crystal  theory  remark  formation energy (against CH4(g), H2O(g) and H2(g)) [eV]
CH2C(O)CC(CH)O adsorbed on Mo(110)  rev-vdW-DF2  this method missed its lab check  4.12